DFT results

Ru(0001) (bare) against a-Si3N4 terminated by NH2 at 4.3 per nm² and NH at 4.3 per nm², initial uptake of tris(acetylacetonato)iridium with no inhibitor, p_precursor = 10 Pa by transition-state theory on r2SCAN+rVV10 (no better than guessing on published processes) (remark: this method missed its lab check on sticking probabilities; first steps on ideal surfaces, not a film's selectivity; one patch of a glass that a learned potential made; the slab has a lower form; this approach missed its lab check on selectivity; uptake on Ru(0001) may be too high) -> decadic logarithm of the uptake rate ratio r(Ru(0001))/r(Si3N4) at 150 °C 16.5, decadic logarithm of the uptake rate ratio r(Ru(0001))/r(Si3N4) at 250 °C 14.7, decadic logarithm of the uptake rate ratio r(Ru(0001))/r(Si3N4) at 350 °C 13.5